First-principles data

monoclinic In₇AlN₈ [#6], +1% biaxial strain in (001), no Poisson relaxation; DFT-PBE; E(ε) − E(0): 2.634 meV atom⁻¹; average in-plane normal stress (+ tensile, − compressive): 2.906 GPa
trigonal BeCd₃S₂Se₂ [#156], (112̄0)-plane biaxial strain: +1%; PET-OMAD-S (machine-learned potential); E(ε) − E(0): 1.327 meV atom⁻¹; average in-plane normal stress (+ tensile, − compressive): 0.921 GPa
trigonal ScGe₂SbTe₅ [#156], uniaxial [11̄00] strain of +1.6%, laterally clamped; rev-vdW-DF2; E(ε) − E(0): 1.711 meV atom⁻¹; stress along the uniaxial loading direction (positive for tension): 1.224 GPa
Al4PAs3 [Pmm2], -2.4% biaxial strain in the (001) plane; DFT-r2SCAN; E(ε) − E(0): 10.63 meV atom⁻¹; average in-plane normal stress (+ tensile, − compressive): -3.253 GPa
rhombohedral SnSi₄Ge₅ [#160], -2.25% biaxial strain in (0001), no Poisson relaxation; MACE-MPA-0 (machine-learned potential); E(ε) − E(0): 12.67 meV atom⁻¹; average in-plane normal stress (+ tensile, − compressive): -4.133 GPa
cubic Zr₃SiO₈ [#215], uniaxially strained by +1.2% along [110]; PET-OMat-S+D3(BJ) (machine-learned potential); E(ε) − E(0): 1.100 meV atom⁻¹; stress along the uniaxial loading direction (positive for tension): 2.799 GPa
monoclinic Sn₃Ge₄SeTe₆ [#8], -3% biaxial strain in (001), no Poisson relaxation; DFT-r2SCAN; E(ε) − E(0): 13.68 meV atom⁻¹; average in-plane normal stress (+ tensile, − compressive): -2.580 GPa
2H-tungsten diselenide, uniaxially strained by +0.8% along [11̄00]; MACE-MPA-0+D3(BJ) (machine-learned potential); E(ε) − E(0): 0.752 meV atom⁻¹; stress along the uniaxial loading direction (positive for tension): 1.433 GPa